{"compound": "N2H4* → 2 NH2* on Mo(321)", "method": "optB88-vdW//rev-vdW-DF2", "remark": "not checked against measurements", "reaction energy (each species adsorbed separately) [eV]": -3.52}
{"compound": "Ge-H bond cleavage in GeH(SiH3)(OH)-H (SiGe cluster model) by aqueous HF2⁻", "system": "explicit solvation by 3 further H2O, 1 mol dm⁻³ etchant, by an associative mechanism", "method": "B3LYP-D4/C-PCM", "remark": "this method missed its lab check; ωB97M-V's barriers for Ge and SiGe are far above those from measured etch rates", "Gibbs energy rise at 25 °C (between the two points that set ωB97M-V's barrier) [kJ/mol]": 122.0}
{"compound": "low quartz (SiO2)", "system": "V(Si)-H(i) complex, charge -3, C1 symmetry, local vibrational mode: the 3rd highest of 3, a bend or wag of H across its bond to O, in a phonon gap", "method": "r²SCAN", "remark": "its lab check passed, but had no case like this; may depend on the cell's size and k-points", "harmonic wavenumber [cm-1]": 1028}
{"compound": "bixbyite In2O3", "system": "N(i) center, charge +3, atom: N with 2 O at 1.28 Å, part of the defect", "method": "r²SCAN", "Bader charge of N (ground state) [e]": 0.53}
{"compound": "L12 Pt3Ga", "system": "at the r2SCAN equilibrium geometry", "method": "GGA-PBEsol", "remark": "the lattice has imaginary phonons at 295 K in one or more functionals", "product ρλ of resistivity and mean free path (constant mean free path) [×10⁻¹⁶ Ω m²]": 11.7}
{"compound": "am-InGaZnO4", "system": "O atom (neighbours Zn at 2.02 Å (which has 5 O), In at 2.22 Å (6 O), In at 2.24 Å (6 O), In at 2.32 Å (6 O); 2.56 Å from the defect) at interstitial H (charge -1; as H on metal; nearest metals Ga at 1.6 Å, In at 2.5 Å, In at 2.8 Å, In at 3.1 Å and Ga at 3.2 Å)", "method": "r²SCAN ΔSCF", "remark": "not checked against measurements; a learned potential made the glass; usually not the lowest form at this charge; without the cell's charged background, about 0.2 eV higher per unit of positive charge", "core-level O 1s binding-energy shift (relative to its element's mean in the defect-free film) [eV]": -0.68}
{"compound": "reaction Pt(CH3)2* + H* → Pt(CH3)* + CH4* on the Pt(111) surface", "method": "r²SCAN+rVV10//rev-vdW-DF2", "remark": "the same calculation in rev-vdW-DF2 missed its lab check", "activation barrier from the separately adsorbed reactants [eV]": 0.94}
{"compound": "AlMe2Cl adsorbed on bare α-Al2O3(0001)", "system": "adsorbed as the whole molecule, 0.73 per square nanometre", "method": "ωB97M-V//r²SCAN+rVV10", "remark": "not checked against measurements", "adsorption energy (against half a free [AlMe2Cl]2 molecule) [eV]": -3.68}
{"compound": "bare TiN(100)", "system": "tetrakis(dimethylamido)zirconium adsorbed on a full inhibitor layer of butanethiol (bound by BuSH → C4H9S* + ½ H2; 5.6 per nm²), 1.78 nm² cell, gas at 10 Pa", "method": "transition-state theory on rev-vdW-DF2//r²SCAN+rVV10", "remark": "not checked against measurements; the reference layer relaxed to a lower form; with estimated vibrations", "log10 of the equilibrium fractional coverage by the intact molecule, ignoring reactions (250 °C)": -11.2}
{"compound": "the reaction Rh(acac)3* → Rh(acac)2* + acac* on Rh(111) precovered with 3.8 NH per nm²", "system": "1.57 nm² cell, acac: acetylacetonate", "method": "harmonic transition-state theory on r²SCAN+rVV10//rev-vdW-DF2", "remark": "the same calculation in rev-vdW-DF2 missed its lab check on clean surfaces' barriers; the energy of spin polarization is rev-vdW-DF2's; only an estimate, as no saddle converged; the slab's lower magnetic state isn't used; may be too fast, as any rise to the separated fragments isn't counted", "log10 of the forward rate constant in s⁻¹ (200 °C)": -2.5, "log10 of the forward rate constant in s⁻¹ (300 °C)": 0.3, "log10 of the forward rate constant in s⁻¹ (400 °C)": 2.2}
{"compound": "elementary step Mo(NH2)Br* → Mo(NH2)* + Br* on β-Mo2N(001) (Mo/N termination)", "method": "harmonic transition-state theory on rev-vdW-DF2", "remark": "this method missed its lab check on barriers", "log10 of the backward rate constant in s⁻¹ (300 °C, per site at unit coverages)": 11.3}
{"compound": "zinc-blende Si0.5Ge0.5", "space_group": "F-43m, cubic", "system": "Pt(Si) center, chemically ordered alloy, most stable configuration at every charge state", "method": "r²SCAN", "remark": "the spin is unsure; not checked against measurements", "relaxation volume (charge -1, Fermi level at the valence band top) [Å³]": 1.5, "relaxation volume (charge -1, Fermi level at the conduction band bottom) [Å³]": 4.3, "slope of the formation energy with tensile biaxial strain in the (001) plane (charge -1, Fermi level at the valence band top, minimum over orientations) [meV/%]": -125, "slope of the formation energy with tensile biaxial strain in the (001) plane (charge -1, Fermi level at the valence band top, maximum over orientations) [meV/%]": 47, "slope of the formation energy with tensile strain under uniaxial stress along [110] (charge -1, Fermi level at the valence band top, minimum over orientations) [meV/%]": -106, "slope of the formation energy with tensile strain under uniaxial stress along [110] (charge -1, Fermi level at the valence band top, maximum over orientations) [meV/%]": 23}
{"compound": "diamond cubic Si", "space_group": "Fd-3m", "system": "interstitial Cl, in its lowest form at each charge", "method": "r²SCAN", "lowest principal value of the elastic dipole (positive if it expands the crystal) (charge +1, Fermi level at the valence band top) [eV]": 5.0, "middle principal value of the elastic dipole (positive if it expands the crystal) (charge +1, Fermi level at the valence band top) [eV]": 6.4, "highest principal value of the elastic dipole (positive if it expands the crystal) (charge +1, Fermi level at the valence band top) [eV]": 26.9}
{"compound": "Al(CH3CH(CH2)CH3)Cl on the Al/Sc-terminated Al3Sc(111) surface", "method": "rev-vdW-DF2", "remark": "this method missed its lab check", "formation energy (against Al(s), CH4(g), HCl(g) and H2(g)) [eV]": 0.01}
{"compound": "β-Si3N4", "space_group": "P63/m, hexagonal", "system": "Ag(Si) center, lowest-energy configuration for each charge state", "method": "r²SCAN", "remark": "not checked against measurements", "transition level above valence band (-2/-3) [eV]": 2.70, "pressure coefficient of the transition level's height above the valence band (-2/-3) [meV/GPa]": 11, "pressure coefficient of the transition level's depth below the conduction band (-2/-3) [meV/GPa]": 4}
{"compound": "freestanding HfO2 membrane with (010) faces and 6 cation layers, derived from the polar oIII polymorph (Pca2_1)", "system": "c as the polar axis, biaxial strain of +1.5%, no adsorbates", "method": "r²SCAN+rVV10", "remark": "not checked against measurements; it may have no barrier to the lower form; only metastable", "mean cation Bader charge in cation layer 1 (counted from the surface, mean of both faces) [e]": 2.57, "mean cation Bader charge in cation layer 2 (counted from the surface, mean of both faces) [e]": 2.65, "mean cation Bader charge in cation layer 3 (counted from the surface, mean of both faces) [e]": 2.67}
{"compound": "clean W(110)", "system": "reaction [C2H5O]* + MoCl5 → Cl* + [C2H5O]MoCl4* at a full inhibitor layer of ethanol (bound by EtOH → C2H5O* + ½ H2; 6.7 per nm²), less one molecule per cell,, 1.48 nm² surface unit cell, gas-phase pressure of 10 Pa", "method": "transition-state theory on rev-vdW-DF2//r²SCAN+rVV10", "remark": "not checked against measurements; each molecule is taken to wait as the bound ion; from a constrained structure, not a true saddle; the adsorbed precursor is ionized, so this holds only at about one per cell; the reference layer relaxed to a lower form; the top may be a constrained point on the way into the layer; with estimated vibrations", "log10 of the rate constant of the reaction from the adsorbed state in s⁻¹ (400 °C)": 4.1}
{"compound": "H2O* dissociation to OH* + H* at the (111) surface of copper", "method": "RPBE//rev-vdW-DF2", "remark": "not checked against measurements", "reaction energy (each species adsorbed separately) [eV]": 0.31}
{"compound": "bare Mo(110) vs. a-SiO2 (4.1 OH/nm²)", "system": "initial uptake of Mo(CO)6 after the inhibitor 2,2,6,6-tetramethyl-3,5-heptanedione (enol) (100 Pa; a layer with a one-molecule gap in each cell wherever it stays), partial pressure of the precursor: 10 Pa", "method": "transition-state theory on r²SCAN+rVV10 (no better than guessing on published processes)", "remark": "this method missed its lab check on sticking probabilities; first steps on ideal surfaces, not a film's selectivity; one patch of a glass that a learned potential made; the slab has a lower form; this approach missed its lab check on selectivity; uptake on Mo(110) may be too high; uptake on SiO2 is rough", "log10 of the uptake rate on Mo(110) over that on SiO2 (150 °C)": 9.9, "log10 of the uptake rate on Mo(110) over that on SiO2 (250 °C)": 11.0, "log10 of the uptake rate on Mo(110) over that on SiO2 (350 °C)": 9.9}
{"compound": "bare CoSi2(111), ending in a Si-Co-Si trilayer", "system": "surface Co atom (bonded to 7 Si, and to C of the adsorbate; 0.4 Å below the adsorbate-free surface's top heavy atom) beside intact adsorbed CF2, coverage 0.91 per nm²", "method": "RPBE ΔSCF on r²SCAN+rVV10 geometries", "remark": "its lab check passed, but had no case like this; its calibration, in a metal, may not carry over; at best metastable, as a reacted form is lower", "core-level Co 2p3/2 binding energy (from the Fermi level, calibrated to one measured line) [eV]": 778.56}
{"compound": "polar orthorhombic (Pca2_1) Hf0.5Zr0.5O2, La on 6.25% of cation sites, compensating O vacancies on 1.56% of O sites, uncompensated O vacancies on 3.12% of O sites", "system": "σ = 0, Hf15Zr15La2O61 SQS (one configuration), monodomain, direction 1 = longest axis, direction 3 = +P defined from the fluorite structure", "method": "HSE", "remark": "not checked against measurements", "elastic constant C44 [GPa]": 88, "elastic constant C55 [GPa]": 74, "elastic constant C66 [GPa]": 107}
{"compound": "aqueous cleavage of the Si-O bond of SiF2-O in the ring SiF2O(SiH2O)2 (a cluster model of strained SiO2) by HF with H3O⁺", "system": "explicit solvation by 3 extra waters, 1 molar etchant in preassociated form, associative channel", "method": "PBE0-D3(BJ)/SMD//B3LYP-D4", "remark": "this method missed its lab check", "Gibbs energy barrier at 25 °C (largest rise from the reactants or any minimum reached first) [kJ/mol]": 67.3, "log10 of the Eyring rate per bond in s⁻¹ (25 °C, 1 mol/L of preassociated etchant)": 1.0}
{"compound": "pristine (-111) facet of m-ZrO2", "system": "surface Zr atom (bonded to 6 O and H, and to Si of the adsorbate; 1.3 Å below the adsorbate-free surface's top heavy atom) beside reacted Si2H6 (split into SiH3 (on O) and SiH3 (on Zr)), adsorbed at a surface density of 0.75 × 10¹⁴ per cm²", "method": "HSE06 ΔSCF on r²SCAN+rVV10 geometries", "remark": "its lab check passed, but had no case like this; its calibration, in a metal, may not carry over; other products may be lower; less sure, as electrons probably drifted into a level that the hole pulls down; less sure for a transition metal in a compound", "core-level Zr 3d5/2 binding energy (from the vacuum level of the adsorbate-free surface, calibrated to one measured line) [eV]": 186.76}
{"compound": "surface reaction chain-C6(ads) → CCCC(ads) + C2(ads) on Ru(10-15)", "system": "chain-C6: a chain of bare carbon atoms", "method": "rev-vdW-DF2", "remark": "not checked against measurements", "reaction energy (each species adsorbed separately) [eV]": -0.81}
{"compound": "gaseous MoO2Cl(NMe2)⁺", "system": "doublet, cation of: chloro(dimethylamido)dioxomolybdenum", "method": "ωB97X-D3(BJ)", "N-Mo-O angle [degrees]": 106, "O-Mo-O angle [degrees]": 108}
{"compound": "4H-SiC", "space_group": "P63mc, hexagonal", "system": "Ti(Si)-C(i) complex, 4H polytype, charge -2, Cs symmetry, local vibrational mode: the highest of 2, mainly a stretch of C-C", "method": "RPBE at r²SCAN's lattice", "harmonic wavenumber [cm-1]": 1322}
{"compound": "Li", "space_group": "Fm-3m", "method": "r²SCAN", "remark": "not checked against measurements", "Fermi surface area summed over both spins [Å⁻²]": 31.8, "mean Fermi velocity [×10⁵ m/s]": 9.34, "density of states at the Fermi level [states/(eV atom)]": 0.471}
{"compound": "wurtzite InN", "system": "P(In) center, net charge +2 e", "method": "GGA-PBEsol", "remark": "the host's gap nearly or wholly closes in this functional", "stretching force constant between P and N (the nearest N) [eV/Å²]": 10.3, "stretching force constant between P and N (the 2nd to 4th nearest N) [eV/Å²]": 9.6}
{"compound": "isolated B⁰–N⁰ atom pair", "system": "lowest state identified, negative values mean the nitrogen end is negative", "method": "scalar-relativistic r²SCAN", "dipole moment (0.25 Å apart) [D]": 2.57, "dipole moment (0.3 Å apart) [D]": 2.59, "dipole moment (0.35 Å apart) [D]": 2.60, "dipole moment (0.4 Å apart) [D]": 2.63, "dipole moment (0.45 Å apart) [D]": 2.66, "dipole moment (0.5 Å apart) [D]": 2.65}
{"compound": "amorphous 3:2:1 indium-gallium-zinc oxide", "system": "O vacancy (charge +1; the missing O was bonded to 1 In, 2 Ga and 1 Zn; nearest metals In at 2.0 Å, Ga at 2.0 Å, Zn at 2.5 Å, Ga at 2.5 Å and Ga at 3.5 Å)", "method": "HSE", "remark": "not checked against measurements; a learned potential made the glass", "energy relative to the mean of the two neighbouring charge states (positive if this form is never stable) [eV]": 0.89}
{"compound": "a-Al2O3/a-SiO2 stack", "system": "O atom (bonded to 1 H at 0.97 Å and 2 Al at 1.86 Å; bonded to the added H; 3.1 Å into the amorphous Al2O3 from the interface) at interstitial H (charge +1; 4.0 Å into the amorphous Al2O3 from the interface) in a stack", "method": "HSE06 ΔSCF", "remark": "atoms' shifts narrowly missed their lab check; one small model of the interface", "core-level O 1s binding-energy shift (relative to the mean line inside the amorphous Al2O3 without the defect) [eV]": 3.03}
{"compound": "the intermediate in the aqueous cleavage of the Si-H bond of Si(GeH3)(SiH3)(OH)-H (a cluster model of SiGe) by HF", "system": "3 further explicit waters, etchant at 1 mol/L, associative path; at this point: adduct", "method": "B3LYP-D4/C-PCM", "Si-H distance (bond to the leaving group) [Å]": 1.489, "Si-F distance (new bond) [Å]": 1.785, "angle between the new bond and the bond to the leaving group [degrees]": 89}